Compound & System & Method & Remark & Result \\
\hline
pseudomorphically strained V thin film on face-centered cubic Co(100) & - & RPBE & the same calculation in r2SCAN+rVV10 missed its lab check on wetting & film growth energy per atom for ML 1 with unstrained bulk metal as the reference (negative sign = wetting) 0.20 eV; layer 2 addition energy per atom, relative to the equilibrium bulk metal -0.15 eV; layer 3 addition energy per atom, relative to the equilibrium bulk metal 0.13 eV; Δγ for the first monolayer, bulk-metal reference 0.52 J/m2; monolayer binding energy per adatom, relative to atoms in vacuum, for the first ML (> 0 if bound) 4.63 eV; burial energy per atom of the first monolayer, below the substrate's top layer -0.29 eV \\
hydrogen interstitial defect in a-In-Zn-O, In/Zn = 5/1 & realization no. 3 of the 174-atom cell & r2SCAN & a learned potential made the glass; not checked against measurements; the RPA puts such levels lower in energy & +1/-1 charge-state transition level measured downward from the CBM (each charge at its preferred site, non-hydride configurations excluded at -1) -1.35 eV \\
BH₂N(C(CH₃)(NCH₃))(CH₃) on Rh(111) & - & rev-vdW-DF2 & this method missed its lab check & adsorption energy, with more negative values meaning stronger binding -2.81 eV; ΔEf [BH₃(g)/NH₃(g)/CH₄(g)/H₂(g) reference] 0.28 eV \\
a-SiOₓ, x = 1.5, with a single Mg interstitial & charge state 0, ground-state site in each structural model, averaged over models & r2SCAN & this method missed its lab check; the glass is a bond-switching model & first-neighbour distance of the Mg atom 1.90 angstrom \\
gaseous NiCl2(OH2) & name: aquadichloronickel & ωB97M-V//ωB97X-D3(BJ) & not checked against measurements & vertical ionisation energy (VIE) 10.63 eV; vertical electron affinity 2.02 eV; adiabatic electron affinity (optimised anion fragmented but still loosely held together) 2.56 eV; anion VDE (anion is a weakly bound complex of fragments) 3.49 eV \\
amorphous In-Ga-Zn oxide (In:Ga:Zn = 1:2:1) & O atom (bonded to 3 Ga; 2.50 Å from the defect) at an O vacancy (charge +2; the missing O was bonded to 2 Ga and 1 Zn; nearest metals Zn at 2.2 Å, Ga at 2.3 Å, Ga at 2.3 Å, Ga at 3.0 Å and Ga at 3.2 Å) & r2SCAN & such values missed their lab check; a learned potential made the glass & oxygen-17 quadrupolar coupling C_Q 6.25 MHz; η (EFG) 0.30 \\
clean TiN(100) vs. a-SiO₂ with 4.1 OH/nm² & initial uptake of tetrakis(dimethylamido)molybdenum after the inhibitor aniline (100 Pa; a layer with a one-molecule gap in each cell wherever it stays), precursor pressure of 10 Pa & transition-state theory on rev-vdW-DF2//r2SCAN+rVV10 (no better than guessing on published processes) & this method missed its lab check on sticking probabilities; first steps on ideal surfaces, not a film's selectivity; one patch of a glass that a learned potential made; the slab has a lower form; this approach missed its lab check on selectivity; uptake on SiO2 may be too high; uptake on TiN(100) is rough & log10 of the uptake rate on TiN(100) over that on SiO₂ at 150 °C -24.4; log10 of the uptake rate on TiN(100) over that on SiO₂ at 250 °C -21.8; log10 of the uptake rate on TiN(100) over that on SiO₂ at 350 °C -20.0 \\
H₃PO₄-assisted hydrolysis of the Si–N bond in SiH₂(NH₂)-NHSiH₃ (a cluster model of H-rich nitride or polysilazane) in aqueous solution & 1 M etchant, 3 more waters treated explicitly, associative channel, distinct from the lowest-lying path found & r2SCAN-D4/SMD//B3LYP-D4 & this method missed its lab check; rough, as a constrained structure stands in for a saddle; ωB97M-V's Si-N barriers are far below those from measured etch rates & Gibbs energy of activation at 25 °C taken as the largest increase from the reactants or any preceding minimum 28.7 kJ mol⁻¹ \\
amorphous indium gallium zinc oxide (In:Ga:Zn = 1:3:6 in atomic ratio) with interstitial hydrogen & EF at the CBM, referenced to ½H₂ & HSE06 & a learned potential made the glass; not checked against measurements & std. dev. over samples of E_f at the most stable site, charge +1 0.12 eV; standard deviation σ over samples of the formation energy E_f(q = -1) at each sample's most stable site, with q = -1 limited to hydride geometries 0.34 eV \\
gas-phase dissociative ionization e⁻ + InMe2(NMe3) → InMe2⁺ + NMe3 + 2 e⁻ & - & r2SCAN-D4//ωB97X-D3(BJ) & not checked against measurements & thermochemical threshold at 0 K 6.58 eV \\
α-In₂Se₃-structured Ga₂S₃ single layer & in a form with sixfold metals and the middle anion moved along a lattice vector, on the polar form's lattice & LDA & not checked against measurements & relative energy with respect to the polar structure 127.86 meV per 5-atom cell \\
transition state for HfI₄ + Si(NH₂)(OSiH₃)₃ → Hf(NHSi(OSiH₃)₃)I3 + HI in the gas phase & singlet path; second reactant: a molecular model of an amino group on oxide; surface modeled: silicon oxynitride & ωB97X-D3(BJ) & another of the model's groups binds in the highest saddle, which may lie too low & interatomic distance R(H-I) of the incipient bond 1.66 angstrom; BO_Mayer(H–I) of the forming bond 0.81 \\
hydrogen-passivated Si₀.₅Ge₀.₅(100)-2×1 surface (one H on each dimer atom) & Cl atom (bonded to Si of the surface) of reacted ClF3 (split into Cl (on Si) and 3 × F (on Si)), adsorbate coverage of 0.82 per nm² & PBEsol ΔSCF on r2SCAN+rVV10 geometries & not checked against measurements; one random arrangement of the alloy; other products may be lower & Cl 2p3/2 chemical shift referenced to the chlorine atom bonded to 3 F in the free ClF₃ molecule -8.85 eV \\
a-HfO₂ (6.7 OH/nm²) & tetrakis(dimethylamido)hafnium adsorbed on a full inhibitor layer of butylamine (bound by BuNH2 + OH* → C4H10N* + H2O; 4.2 per nm²), less one molecule per cell,, slab cell with a surface area of 1.19 nm² & transition-state theory on optB88-vdW//r2SCAN+rVV10 & not checked against measurements; one patch of a glass that a learned potential made; the adsorbed precursor has a lower state, perhaps behind a barrier; with estimated vibrations & Arrhenius activation energy of molecular desorption at 250 °C 1.02 eV; lg(k_des/s⁻¹), molecular desorption, T = 150 °C 6.9; lg(k_des/s⁻¹), molecular desorption, T = 250 °C 9.3; lg(k_des/s⁻¹), molecular desorption, T = 350 °C 10.8 \\
Cl/Si(001)-(2×1) with rebonded SB-type steps & reaction H(g) + Cl* → HCl(g) (abstraction by a radical) at a surface Si atom that is rebonded to a step, lateral cell area of 4.73 nm² & RPBE//r2SCAN+rVV10 & not checked against measurements & precursor-state adsorption energy before reaction (negative = bound) 0.05 eV; reaction energy from separated reactants to separated products -0.67 eV; ΔE_rxn from the separated reactants to the adsorbed products, prior to desorption -0.61 eV; energy cost of desorbing the gaseous product from the surface -0.06 eV \\
am-Ga₂O₃ & metal with a share of the trapped electrons at an O vacancy (charge 0) & r2SCAN & such values missed their lab check; a learned potential made the glass; some sites include a lasting rearrangement of the glass & average magnitude of C_Q(⁷¹Ga) over 33 such Ga sites 22.7 MHz; lower end of the range of unsigned ⁷¹Ga quadrupole couplings C_Q at 33 such gallium sites 11.4 MHz; maximum absolute ⁷¹Ga quadrupolar coupling constant C_Q among 33 sites where that atom is Ga 33.5 MHz; 1σ spread in the absolute ⁷¹Ga quadrupole coupling constant C_Q across 33 sites where the atom is Ga 5.9 MHz; size of the quadrupole coupling C_Q of ⁷¹Ga (mean over the 22 sites where it's bonded to 3 O) 24.4 MHz; size of the quadrupole coupling C_Q of ⁷¹Ga (mean over the 10 sites where it's bonded to 4 O) 20.1 MHz \\